{"compound": "CdAl₂Te₄", "space_group": "Fd3̄m", "method": "PBE", "average electron effective mass [m0]": 0.05}